Crystal & Symmetry & System & Functional & net spin moment [μB per atom] \\
\hline
manganese monosulfide & #194 & -1.6% [11$\bar{2}$0] uniaxial strain & SCAN & 0.00 \\
antiperovskite Co$_3$ZnN & - & FM state & revPBE & 0.59 \\
Y166 & #191 & using the ZrMn$_6$Sn$_6$ cell parameters & DFT-PBEsol & 0.95 \\
Co$_3$NiSiSn & #156 & - & DFT-PBE & 0.30 \\